First-principles data

PET-MAD-S 1.6 (machine-learned potential) run on Ca3BN2Br3 in R32, no. 155, (0001) biaxial strain, ε = +3% finished: total energy per atom referenced to zero strain = 5.995 meV per atom, ⟨σ_∥⟩ (tension positive) = 1.248 GPa
GGA-PBEsol run on AlIn2GaAs4 in P-42m, no. 111, uniaxially strained by +1.6% along [001] finished: total energy per atom referenced to zero strain = 1.191 meV per atom, uniaxial normal stress (compression negative) = 0.980 GPa
PET-MAD-S 1.6 (machine-learned potential) run on marcasite-type NiSb2, (010) biaxial strain, ε = +1.6% finished: total energy per atom referenced to zero strain = 4.929 meV per atom, ⟨σ_∥⟩ (tension positive) = 2.309 GPa
GGA-PBEsol run on In2GaP3 in P3m1, no. 156, +2.4% [1-100]/[11-20] shear strain finished: total energy per atom referenced to zero strain = 1.686 meV per atom, stress in shear = 0.952 GPa
Stillinger-Weber (force field) run on MoW3Se6Te2, two-dimensional (2D) nanosheet, uniaxial ΔL/L_0 = +1% along the in-plane direction orthogonal to a shortest lattice vector finished: total energy per atom referenced to zero strain = 1.113 meV per atom, 2D uniaxial stress σ (positive in tension) = 1.087 N/m
CHGNet 0.3.0 (machine-learned potential) run on TiNbO4 in I-4m2, no. 119, (001) biaxial strain, ε = +1.6% finished: total energy per atom referenced to zero strain = 3.762 meV per atom, ⟨σ_∥⟩ (tension positive) = 3.208 GPa
GGA-PBE run on CdSc2Te4 in I-4, no. 82, uniaxial [001] strain of -4.5%, laterally clamped finished: total energy per atom referenced to zero strain = 5.701 meV per atom, uniaxial normal stress (compression negative) = -0.997 GPa
GGA-PBE run on In3Ga3As5Sb in Cm, no. 8, uniaxially strained by +2.25% along [010] finished: total energy per atom referenced to zero strain = 3.054 meV per atom, uniaxial normal stress (compression negative) = 1.637 GPa
MACE-MPA-0+D3(BJ) (machine-learned potential) run on ScInGa2O6 in R3, no. 146, +3% (0001) biaxial strain, out-of-plane dimension fixed finished: total energy per atom referenced to zero strain = 26.05 meV per atom, ⟨σ_∥⟩ (tension positive) = 11.80 GPa
GGA-PBEsol run on YSeH in P-6m2, no. 187, uniaxially strained by +1.2% along [11-20] finished: total energy per atom referenced to zero strain = 0.995 meV per atom, uniaxial normal stress (compression negative) = 1.930 GPa
EAM (force field) run on NiFe in P-6m2, no. 187, uniaxially strained by -0.8% along [1-100] finished: total energy per atom referenced to zero strain = 0.226 meV per atom, uniaxial normal stress (compression negative) = -0.846 GPa
PET-OMat-S (machine-learned potential) run on SnGeO4 in Cmmm, -1.2% uniaxial strain along [010] finished: total energy per atom referenced to zero strain = 1.839 meV per atom, uniaxial normal stress (compression negative) = -4.510 GPa
RPBE run on ordered HfS1.5Se0.5, two-dimensional (2D) nanosheet, uniaxial ΔL/L_0 = +3% along the in-plane direction orthogonal to a shortest lattice vector finished: total energy per atom referenced to zero strain = 7.500 meV per atom, 2D uniaxial stress σ (positive in tension) = 2.043 N/m
PET-OMat-S (machine-learned potential) run on Ti2TaWAl8 in Imm2, no. 44, uniaxially strained by +0.75% along [100] finished: total energy per atom referenced to zero strain = 0.312 meV per atom, uniaxial normal stress (compression negative) = 0.835 GPa
r²SCAN run on AlBN2 in P3m1, no. 156, (0001) biaxial strain, ε = -1.5% finished: total energy per atom referenced to zero strain = 7.524 meV per atom, ⟨σ_∥⟩ (tension positive) = -9.272 GPa
PET-OMAD-S (machine-learned potential) run on IrNiSi2 in Pmn21, -1.5% biaxial strain in the (001) plane finished: total energy per atom referenced to zero strain = 6.122 meV per atom, ⟨σ_∥⟩ (tension positive) = -5.081 GPa